Calculated properties

1. Zn_1 on Ag(111): transition-state theory on PBEsol with r²SCAN+rVV10's prefactor (remark: the same calculation in r2SCAN+rVV10 missed its lab check on barriers; only a scale, as the barrier is under 3 kT) rate per path of hopping in the easiest direction (25 °C) 8.4e+10 s⁻¹, rate per path of hopping in the easiest direction (100 °C) 1.5e+11 s⁻¹, rate per path of hopping in the easiest direction (250 °C) 2.9e+11 s⁻¹, rate per path of hopping in the easiest direction (400 °C) 4.2e+11 s⁻¹
2. Pt_1 on Ru(101̄0): transition-state theory on r²SCAN+rVV10 with PBEsol's prefactor (remark: this method missed its lab check on barriers; the slab's magnetism may be an artefact) rate per path of hopping in the easiest direction (25 °C) 190000 s⁻¹, rate per path of hopping in the easiest direction (100 °C) 6.3e+06 s⁻¹, rate per path of hopping in the easiest direction (250 °C) 3.5e+08 s⁻¹, rate per path of hopping in the easiest direction (400 °C) 3.3e+09 s⁻¹
3. a single Co adatom on two layers of pseudomorphic Rh on Ir(111): transition-state theory on PBEsol (remark: not checked against measurements; the added element's arrangement is assumed) rate per path of hopping in the easiest direction (25 °C) 4.7e+07 s⁻¹, rate per path of hopping in the easiest direction (100 °C) 4.4e+08 s⁻¹, rate per path of hopping in the easiest direction (250 °C) 5.8e+09 s⁻¹, rate per path of hopping in the easiest direction (400 °C) 2.4e+10 s⁻¹
4. one adsorbed N atom on the bare (100) surface of MgO: transition-state theory on PBEsol with r²SCAN+rVV10's prefactor (remark: the same calculation in r2SCAN+rVV10 missed its lab check on barriers; the saddle is unconfirmed; assumes that the spin changes freely along the path) rate per path of hopping in the easiest direction (25 °C) 2.5e-07 s⁻¹, rate per path of hopping in the easiest direction (100 °C) 0.0042 s⁻¹, rate per path of hopping in the easiest direction (250 °C) 300 s⁻¹, rate per path of hopping in the easiest direction (400 °C) 150000 s⁻¹
5. one adsorbed Na atom on the bare (110) surface of RuAl: transition-state theory on RPBE with rev-vdW-DF2's prefactor (remark: the same calculation in r2SCAN+rVV10 missed its lab check on barriers; the prefactor is assumed, and may be tenfold off; only a scale, as the barrier is under 3 kT) rate per path of hopping in the easiest direction (25 °C) 9.9e+10 s⁻¹, rate per path of hopping in the easiest direction (100 °C) 1.8e+11 s⁻¹, rate per path of hopping in the easiest direction (250 °C) 3.5e+11 s⁻¹, rate per path of hopping in the easiest direction (400 °C) 5e+11 s⁻¹
6. individual ruthenium atom adsorbed on the (111) surface of gold under an equibiaxial compressive strain of 1.5%: transition-state theory on r²SCAN+rVV10 (remark: not checked against measurements; only a scale, as the barrier is under 3 kT) rate per path of hopping in the easiest direction (25 °C) 2.9e+11 s⁻¹, rate per path of hopping in the easiest direction (100 °C) 4.4e+11 s⁻¹, rate per path of hopping in the easiest direction (250 °C) 7e+11 s⁻¹, rate per path of hopping in the easiest direction (400 °C) 9.1e+11 s⁻¹
7. one adsorbed P atom on the bare (100) surface of TaC: transition-state theory on rev-vdW-DF2 with r²SCAN+rVV10's prefactor (remark: the same calculation in r2SCAN+rVV10 missed its lab check on barriers) rate per path of hopping in the easiest direction (25 °C) 0.00044 s⁻¹, rate per path of hopping in the easiest direction (100 °C) 0.53 s⁻¹, rate per path of hopping in the easiest direction (250 °C) 1700 s⁻¹, rate per path of hopping in the easiest direction (400 °C) 150000 s⁻¹
8. single copper adatom supported on monolayer ZrS₂ in the 1T phase: transition-state theory on r²SCAN+rVV10 (remark: this method missed its lab check on barriers; may depend on the cell and k-mesh) rate per path of hopping in the easiest direction (25 °C) 430 s⁻¹, rate per path of hopping in the easiest direction (100 °C) 42000 s⁻¹, rate per path of hopping in the easiest direction (250 °C) 7.8e+06 s⁻¹, rate per path of hopping in the easiest direction (400 °C) 1.4e+08 s⁻¹
9. isolated Au atom on a single WS₂ layer: transition-state theory on HSE06//r²SCAN+rVV10 (remark: the same calculation in r2SCAN+rVV10 missed its lab check on barriers; the prefactor is assumed, and may be tenfold off; only a scale, as the barrier is under 3 kT) rate per path of hopping in the easiest direction (100 °C) 5.9e+11 s⁻¹, rate per path of hopping in the easiest direction (250 °C) 1.7e+12 s⁻¹, rate per path of hopping in the easiest direction (400 °C) 3.4e+12 s⁻¹
10. single lead adatom supported on monolayer HfS₂ in the 1T phase: transition-state theory on rev-vdW-DF2 with r²SCAN+rVV10's prefactor (remark: the same calculation in r2SCAN+rVV10 missed its lab check on barriers) rate per path of hopping in the easiest direction (25 °C) 2.8e+06 s⁻¹, rate per path of hopping in the easiest direction (100 °C) 4.5e+07 s⁻¹, rate per path of hopping in the easiest direction (250 °C) 1.1e+09 s⁻¹, rate per path of hopping in the easiest direction (400 °C) 6.1e+09 s⁻¹
11. H_1 on Zn(0001): transition-state theory on RPBE with r²SCAN+rVV10's prefactor (remark: the same calculation in r2SCAN+rVV10 missed its lab check on barriers; only a scale, as the barrier is under 3 kT) rate per path of hopping in the easiest direction (400 °C) 8.6e+11 s⁻¹
12. V monomer on Mo(110): transition-state theory on r²SCAN+rVV10 (remark: this method missed its lab check on barriers; functionals disagree on its spin) rate per path of hopping in the easiest direction (25 °C) 390000 s⁻¹, rate per path of hopping in the easiest direction (100 °C) 9.5e+06 s⁻¹, rate per path of hopping in the easiest direction (250 °C) 3.6e+08 s⁻¹, rate per path of hopping in the easiest direction (400 °C) 2.8e+09 s⁻¹
13. N_1 on Rh(110): transition-state theory on r²SCAN+rVV10 with PBEsol's prefactor (remark: this method missed its lab check on barriers; the slab's magnetism may be an artefact) rate per path of hopping in the easiest direction (25 °C) 14000 s⁻¹, rate per path of hopping in the easiest direction (100 °C) 870000 s⁻¹, rate per path of hopping in the easiest direction (250 °C) 9.9e+07 s⁻¹, rate per path of hopping in the easiest direction (400 °C) 1.4e+09 s⁻¹